Compound	Symmetry	Case	Functional	Result
Y4Rh3Pt	P4/mmm	+1% biaxial strain in the (110) plane	PET-MAD-S 1.6 (machine-learned potential)	strain energy per atom 1.879 meV atom⁻¹; mean in-plane normal stress in the tension-positive convention 1.497 GPa
Nb7Ni6	R-3m	at 5 GPa	r2SCAN	a-axis length 4.864 angstrom; c-axis lattice parameter 26.59 angstrom; crystal density 9.166 g/cm3; avg. NN distance rNN 2.535 angstrom; shortest Ni–neighbor distance in the first coordination shell 2.388 angstrom; maximum distance from Ni to its first-shell neighbors 2.977 angstrom
TaTiAl₁₀	R3̄, #148	-	r2SCAN	computed energy gap 0.00 eV
La₄Y₃AlO₁₂	P1̄, #2	-1.2% biaxial strain in the (100) plane	PBEsol	computed energy gap 4.25 eV
Ti₄CrC₂N₃	R3m, #160	-	PET-OMat-S (machine-learned potential)	E_f -1.17 eV/atom
Hf₄Zr₂GaBi₂	Amm2, #38	-	HSE06	volume 22.2 Å^3/atom
Pb₃HgTe₄	P1, #1	P1 order with 46% unlike pairs	PET-OMat-S (machine-learned potential)	volume 35.6 Å^3/atom
K₂InScI₆	R3, #146	-	PET-OMAD-S (machine-learned potential)	bulk elastic modulus 13 GPa
NaSrGeNbO6	F-43m	on the lattice of NaSrSnNbO6	HSE06	avg. NN distance rNN 2.149 angstrom; average of the 6 shortest interatomic distances from the Ge site 1.973 angstrom
Bi₂SeO₆	Cmce, #64	-	r2SCAN	threshold energy for strong absorption (10 per micrometer) 2.075 eV; optical reflectance for 589 nm light 24.28 %; optical constant n at 589 nm 2.842; Im(ñ) at 589 nm 0.502; optical constant n at 193 nm 2.679; Im(ñ) at 193 nm 1.254
Cu₂BiSbS₂Cl₄	Amm2, #38	-	HSE06+D3	volume 21.8 Å^3/atom
LuVPO	Pmma, #51	+2% biaxial strain in the (100) plane	BEEF-vdW	maximum spin magnetic moment on a single atom 2.208 μB